How well do first-principles methods describe scheelite-type NaBiMo2O8 (I-4)?

Density. In the lab it is 5.713 g/cm³ (scheelite-type, single crystal, calculated from X-ray cell). Calculations give 5.79 g/cm³ with r2SCAN, 5.83 g/cm³ with r²SCANh and 5.89 g/cm³ with r²SCAN+rVV10.